First-principles data

## rhombohedral Rb₃SbF₆ (space group R3), substitutional O impurity at the F site (OF) (site 1 of 2), substitution level 1/24
HSE06 results
theoretical width of the largest electronic gap close to E_F: 2.344 eV
theoretical HOMO-LUMO gap: 1.595 eV
net spin magnetization integrated over the cell: 1 Bohr magnetons
largest single-site spin moment (m_max): 0.399 Bohr magnetons

## rhombohedral B₅N₃P₂ (space group R3m), neutral P on the N site (PN) (site 1 of 3), supercell size: 40 atoms
evGW0@r²SCAN results
theoretical width of the largest electronic gap close to E_F: 0.830 eV
theoretical HOMO-LUMO gap: 0.830 eV

## orthorhombic CN (space group Pnnm), substitutional B impurity at the N site (BN), substitution level 1/16
DSH results
theoretical width of the largest electronic gap close to E_F: 3.199 eV
theoretical HOMO-LUMO gap: 3.199 eV

## AgHg2BS4 (space group Pmn21), Se substituting for S (site 3 of 3), 1 in 16
rMS-RPBEl results
theoretical width of the largest electronic gap close to E_F: 0.829 eV
theoretical HOMO-LUMO gap: 0.829 eV